HgZrTa2O8 [Cm] was studied in SevenNet-0+D3(BJ) (machine-learned potential), where its volume equals 13.4 Å³/atom.
ordered In₀.₅Al₀.₅GaS₃ [Cm, No. 8] (-1.5% uniaxial deformation along [010]) was studied in PET-OMat-S (machine-learned potential), where its volume equals 20.7 Å³/atom.
SrPt2 [Fd-3m] was studied in r2SCAN (remark: without LO-TO splitting), where its highest zone-center phonon equals 190 cm-1.
SnSiO$_4$ [P2] (uniaxial [100] strain of -1.5%) was studied in PBEsol, where its longest distance from Si to its first shell of neighbours equals 1.651 Å and its mean transverse strain equals 0.632 %.